DFT results

| compound | case | theory | remark | log k (base 10, s⁻¹), 400 °C | log k (base 10, s⁻¹), 550 °C | log k (base 10, s⁻¹), 700 °C |
|---|---|---|---|---|---|---|
| otherwise uncovered (110) surface of AlAs | reaction In(CH3)2* → InCH3* + CH3* (decomposition of an adsorbed fragment; the group's CH3 moves to a surface Al atom that is three or more bonds from its site, and its In atom bonds to a surface As atom that is two bonds from its site) at two bonded surface atoms (Al-CH3 and As-In(CH3)2), 1.36 nm² cell | transition-state theory on rev-vdW-DF2//r²SCAN+rVV10 | r2SCAN+rVV10 missed its lab check on barriers | 10.8 | 11.1 | 11.2 |